| Compound | Symmetry | Method | Result | experiment |
|---|---|---|---|---|
| YNi2 | Fd-3m | DFT (PBEsol) | ρ_calc 7.761 g/cm3; average distance from each atom to its closest neighbor 2.643 angstrom; cell length a 7.068 angstrom; mean distance between the yttrium site and the 16 closest atoms 2.963 angstrom | a = 7.188 Å (MgCu2 type (C15)) |
| Mg4ZnTe5 | I-4m2 | r2SCAN meta-GGA | V/N 32.7 Å³/atom | - |